Computed values

Q: What does LAK on r2SCAN geometries give for a Zn atom (neighbours O at 1.82, 1.86 and 2.00 Å; nearest metal Zn at 2.81 Å; 2.62 Å from the defect) at an O vacancy (charge +2; the missing O was bonded to 1 In and 3 Zn; nearest metals In at 1.9 Å, Zn at 2.2 Å, Zn at 2.6 Å, Zn at 3.0 Å and Zn at 3.3 Å) in a-In-Zn-O (cation ratio In:Zn = 1:1) (remark: such values missed their lab check; a learned potential made the glass; includes a lasting rearrangement of the glass)?
A: The quadrupole coupling C_Q of ⁶⁷Zn is 54.1 MHz and the field-gradient asymmetry η is 0.64.

Q: What does HSE06 ΔSCF on r2SCAN geometries give for the metal atom (of those within 4 Å) whose 1s level changes most at interstitial H (charge +1) in amorphous InGaZnO_x (In/Ga/Zn molar ratio 4/2/3) (remark: not checked against measurements; a learned potential made the glass; some sites aren't minima in HSE06; some sites include a lasting rearrangement of the glass)?
A: The scatter (1σ) of the core-level In 3d binding-energy shift (over 10 sites where that is In) is 0.31 eV.

Task: estimate the DFT-r2SCAN result for TiAl in P4/mmm (L10 structure, under a constant hydrostatic tension of 2 GPa, in tension along [001], other stresses relaxed, stress and strain counted from the hydrostatic state) (remark: past the first instability in r2SCAN).
Answer: transverse strain (perpendicular to the load and to [100], at 20% tensile strain) -4.2 %, transverse strain (perpendicular to the load and to [100], at 22.5% tensile strain) -4.5 %, transverse strain (perpendicular to the load and to [100], at 25% tensile strain) -4.6 %, transverse strain (perpendicular to the load and to [100], at 27.5% tensile strain) -4.8 %, transverse strain (perpendicular to the load and to [100], at 30% tensile strain) -4.9 % and transverse strain (perpendicular to the load and to [100], at 32.5% tensile strain) -5.0 %

Task: estimate the r2SCAN+rVV10 result for Sr-deficient SrZrO3 perovskite (1 Sr vacancy and 2 H on interstitial sites per 8 f.u.) (most stable configuration found, stress-free, Pm symmetry) (remark: not checked against measurements).
Answer: mean bond length of Sr 2.668 Å, shortest bond of Sr 2.515 Å, effective coordination number of Sr 8, largest displacement of Sr from its ideal site 0.33 Å, mean bond length of Zr 2.094 Å and shortest bond of Zr 2.033 Å

Task: estimate the HSE06 on r2SCAN geometries result for an O atom (of a hydroxyl; neighbours Ga at 1.89 Å (which has 4 O), Ga at 1.89 Å (3 O); H at 0.973 Å; 0.97 Å from the defect) at an O vacancy holding two H (charge +2; as one H on metal and a hydroxyl; the missing O was bonded to 3 Ga; nearest metals Ga at 1.8 Å, Ga at 2.0 Å, Ga at 2.2 Å, Ga at 3.1 Å and Zn at 3.6 Å) in amorphous Ga-Zn oxide (Ga:Zn = 5:1) (remark: such values missed their lab check; a learned potential made the glass).
Answer: quadrupole coupling C_Q of ¹⁷O 8.30 MHz and field-gradient asymmetry η 0.50

Task: estimate the DFT (LDA) result for Pca2₁ Hf0.5Zr0.5O2 ((101) thin film, in-plane biaxial strain -3%, one Hf16Zr16O64 quasirandom supercell, homogeneous ferroelectric switching along the Pbcm path in which O²⁻ penetrates the cation planes) (remark: not checked against measurements).
Answer: switching barrier 106.7 meV per formula unit and spontaneous polarization (half the charge switched along c) 64.3 μC/cm²

Task: estimate the DFT (LDA) result for the polar Pca2₁ phase of HfO2 with 6.25 cat.% Al and 6.25 cat.% Ta (ε = -2% (biaxial), (001) film, Hf28Al2Ta2O64 SQS supercell, uniform P reversal, spacer and polar layers trading places) (remark: the same calculation in r2SCAN+rVV10 missed its lab check; real films switch at far lower fields).
Answer: intrinsic coercive field from the path's steepest slope (forward) 17.6 MV/cm and intrinsic coercive field from the path's steepest slope (backward) 16.6 MV/cm

Q: What does r2SCAN on HSE06 geometries give for the Ge-F pair (Ge_Si–F_C) in 4H-silicon carbide (4H polytype, charge 0, spin 1/2, on the hexagonal site of Si and the quasi-cubic site of C, about C1 symmetry, nucleus: Ge with 3 C at 1.95 to 2.06 Å, part of the defect, 3.53 Å from the atom with the most spin) (remark: rough, as it's sensitive to the k-mesh; the isotropic part lacks core polarization)?
A: The isotropic ⁷³Ge hyperfine coupling a is -3.66 MHz and the axial ⁷³Ge hyperfine coupling b (A∥ = a + 2b) is -0.32 MHz.

Q: What does PBEsol on r2SCAN geometries give for Ag on Si's site in Ni2Si in Pnma (remark: not checked against measurements)?
A: The solution energy (against bulk Ag and bulk Si) is 2.59 eV.

Task: estimate the TASK result for C at an interstitial site near the interface between (0001)-oriented 4H-SiC and its Al2O3 overlayer (C-face (000-1) 4H-SiC/a-Al2O3 interface 2, 1.7 Å into the Al2O3, 1 Al + 2 O bonds when charged 0, 2 Al + 1 O bonds when charged -4) (remark: one site in one model; includes a wider rearrangement of the stack; involves a charge that breaks a bond of the interface's own; the defect moves or rebonds away from this site; not converged with the cell's size; the same calculation in HSE06 missed its lab check).
Answer: effective correlation energy U (charge -3) -0.34 eV

Q: What does rev-vdW-DF2 give for the band of the bend of OH bonded to two Zn (the lower in wavenumber of 2 such; 2 modes per cell) at the reacting site after the step O-MoO2Cl* + H2O → O-MoO2(OH)* + HCl (earlier: MoO2Cl2 binds at O-H and loses Cl as HCl) on a-InGaZnO4 surface at a coverage of 6.9 OH/nm² (lateral cell size 1.2 nm²) (remark: such values missed their lab check in r2SCAN+rVV10; one small patch, and a learned potential made the glass; the product may have lower forms)?
A: The harmonic wavenumber (intensity-weighted mean) is 772 cm-1.

Q: What does r2SCAN+rVV10 give for t-phase HfO2 (space group P42/nmc) with 6.25 cation% Al and 3.12 cation% Mo (zero external stress, random alloy modelled by one Hf29Al2MoO64 SQS) (remark: the tetragonal cell is distorted, and is tetragonal only on average)?
A: The mean Born effective charge of Al is 3.21 e, the mean Born effective charge of Hf is 5.18 e, the mean Born effective charge of Mo is 6.35 e and the mean Born effective charge of O is -2.55 e.